Simulation summary

With r2SCAN, we obtain for Y₂SnGe₂ [No. 127] an average Bader charge of Y of 1.60 e, an average Bader charge of Sn of -0.56 e and an average Bader charge of Ge of -1.33 e. With r2SCAN, we obtain for manganese diboride [No. 59] an average Bader charge of Mn of 0.70 e and an average Bader charge of B of -0.35 e. Calculations on Pt₆AgZn₁₀ [No. 162] with r2SCAN yield an average Bader charge of Pt of -0.92 e, an average Bader charge of Ag of 0.06 e and an average Bader charge of Zn of 0.55 e. Calculations on CaY₄Mg₅ [No. 123] with r2SCAN yield an average Bader charge of Ca of 1.21 e, an average Bader charge of Y of 0.98 e and an average Bader charge of Mg of -1.03 e. With r2SCAN, we obtain for Ra₂RhNbO₆ [No. 225] an average Bader charge of Ra of 1.63 e, an average Bader charge of Rh of 1.40 e, an average Bader charge of Nb of 2.74 e and an average Bader charge of O of -1.23 e. With r2SCAN, we obtain for Ca₂Pd₃Ge₄Si [No. 115] an average Bader charge of Ca of 1.42 e, an average Bader charge of Pd of -0.78 e, an average Bader charge of Ge of -0.12 e and an average Bader charge of Si of -0.01 e. Calculations on KGe [I41/acd] with r2SCAN yield an average Bader charge of K of 0.75 e and an average Bader charge of Ge of -0.75 e. With r2SCAN+rVV10, we obtain for Sr2MgP2 [Ibam] an average Bader charge of Sr of 1.42 e, an average Bader charge of Mg of 1.58 e and an average Bader charge of P of -2.21 e. Calculations on Mn₂B₃ [No. 63] with r2SCAN yield an average Bader charge of Mn of 0.88 e and an average Bader charge of B of -0.58 e. With r2SCAN, we obtain for RbBe₄P₃ [No. 123] an average Bader charge of Rb of 0.79 e, an average Bader charge of Be of 1.62 e and an average Bader charge of P of -2.43 e. Calculations on CeGaSn2Cl8 [P-1] with r2SCAN+U yield an average Bader charge of Ce of 2.11 e, an average Bader charge of Ga of 0.79 e, an average Bader charge of Sn of 1.36 e and an average Bader charge of Cl of -0.70 e. Calculations on Ba₄Y₂Cu₅PdO₁₄ [No. 69] with r2SCAN+U yield an average Bader charge of Ba of 1.57 e, an average Bader charge of Y of 2.24 e, an average Bader charge of Cu of 1.12 e, an average Bader charge of Pd of 0.95 e and an average Bader charge of O of -1.24 e.